DFT results

Formula; Symmetry; Case; Functional; Enthalpy of solution of O substituting for N [eV]; Enthalpy of solution of O substituting for N at the solubility limit [eV]; Relaxation volume of O on the N site [Å^3]
TaTi₅N₆; C2/m; dilute O solute; DFT-r2SCAN; -3.88; 0.37; 1.3